DFT results

orthorhombic gallium monoxide in Imm2, #44
functional: HSEsol
computed energy gap: 2.72 eV